DFT results

PBEsol gives Ti4Ta7WRe3Al in Fm-3m, #225 a formation energy of -0.14 eV/atom.